Calculated properties

According to DFT-PBEsol, antiperovskite Co₃GaN has a lattice constant a of 3.696 Å, a mass density of 8.571 g/cc and a nearest-neighbor distance averaged over all atoms of 2.001 Å.

At the r²SCAN+D3(BJ) level, Ge3N4 (space group I-43d) shows a mean clamped-ion dielectric constant of 5.346.

According to PBE+D4, K₂CaC₂O₆ (space group R3̄m) (under biaxial strain of +1.5% in the (0001) plane) has an electron effective mass of 1.19 m_e.

At the rev-vdW-DF2 level, SnGe₃Br₈ (space group P6̄m2) shows a lattice constant a of 3.923 Å, a length of lattice vector c of 29.54 Å, a mass density of 4.115 g/cc, a nearest-neighbor distance averaged over all atoms of 2.901 Å, a min. Sn–1NN distance of 2.992 Å and a longest Sn–neighbour distance in the first coordination sphere of 2.992 Å.

According to HSEsol, a 2D sheet of TiF₃ (remark: doubtful: this k-mesh is coarse for a metal) has a conduction band minimum below the vacuum level of 3.99 eV.

According to PBE0@PBE, PbSnI₆ (space group R3) (-2.4% [112̄0] uniaxial strain) has a calculated electronic band gap of 1.99 eV.

According to DFT-PBE, Ga₂NAs (space group P3m1) (strained +3% in shear between [112̄0] and [11̄00]) (remark: doubtful) has an energy relative to the unstrained structure of 1.307 meV/atom.

According to DFT-PBEsol, MoCrSi₂ (space group P2₁) has a mean density of states in a window of roughly ±0.2 eV centred on E_F of 0.889 states/eV per atom.